Simulation summary

* V2TaSi2 in P4/mbm: PBEsol+DMFT largest lasting moment of a d shell in the paramagnet 0.209 μB, largest instantaneous moment of a d shell 1.819 μB, mass enhancement of the quasiparticles 1.198
* MnZnSe2 in #166: PBEsol+DMFT (remark: not the ground state) largest lasting moment of a d shell in the paramagnet 4.751 μB, largest instantaneous moment of a d shell 4.777 μB
* K2TiRuC6 in #225: PBEsol+DMFT largest lasting moment of a d shell in the paramagnet 0.024 μB, largest instantaneous moment of a d shell 1.540 μB, mass enhancement of the quasiparticles 1.005
* Mn3Ge in #194: PBEsol+DMFT largest lasting moment of a d shell in the paramagnet 1.531 μB, largest instantaneous moment of a d shell 2.425 μB, mass enhancement of the quasiparticles 3.571
* BaRu2Sb2 in #139: PBEsol+DMFT largest lasting moment of a d shell in the paramagnet 0.062 μB, largest instantaneous moment of a d shell 1.446 μB, mass enhancement of the quasiparticles 1.120
* TiHf2B6 in #191: PBEsol+DMFT largest lasting moment of a d shell in the paramagnet 0.025 μB, largest instantaneous moment of a d shell 1.544 μB, mass enhancement of the quasiparticles 1.046
* Zr2VW in R-3m: PBEsol+DMFT largest lasting moment of a d shell in the paramagnet 2.364 μB, largest instantaneous moment of a d shell 2.803 μB
* TiNi2As2 in #164: PBEsol+DMFT largest lasting moment of a d shell in the paramagnet 0.142 μB, largest instantaneous moment of a d shell 1.590 μB, mass enhancement of the quasiparticles 1.284
* Au4Pd3 in #139: PBEsol+DMFT largest lasting moment of a d shell in the paramagnet 0.036 μB, largest instantaneous moment of a d shell 0.645 μB, mass enhancement of the quasiparticles 1.051
* TaMoN2 in Cmc21: PBEsol+DMFT largest lasting moment of a d shell in the paramagnet 0.076 μB, largest instantaneous moment of a d shell 1.667 μB, mass enhancement of the quasiparticles 1.093
* PrRhSi in #129: PBEsol+DMFT largest lasting moment of a d shell in the paramagnet 0.037 μB, largest instantaneous moment of a d shell 1.204 μB, mass enhancement of the quasiparticles 1.024
* Mn3Co4Zn in #166: PBEsol+DMFT largest lasting moment of a d shell in the paramagnet 3.340 μB, largest instantaneous moment of a d shell 3.546 μB
* PrNiB2 in #38: PBEsol+DMFT largest lasting moment of a d shell in the paramagnet 0.079 μB, largest instantaneous moment of a d shell 1.080 μB, mass enhancement of the quasiparticles 1.095
* ThCr2Si2-type SrCo2Si2 in #139: PBEsol+DMFT largest lasting moment of a d shell in the paramagnet 0.088 μB, largest instantaneous moment of a d shell 1.353 μB, mass enhancement of the quasiparticles 1.203
* CoSnSi in #216: PBEsol+DMFT largest lasting moment of a d shell in the paramagnet 0.085 μB, largest instantaneous moment of a d shell 1.310 μB, mass enhancement of the quasiparticles 1.176
* manganese monoxide in #216: PBEsol+DMFT largest lasting moment of a d shell in the paramagnet 4.823 μB, largest instantaneous moment of a d shell 4.841 μB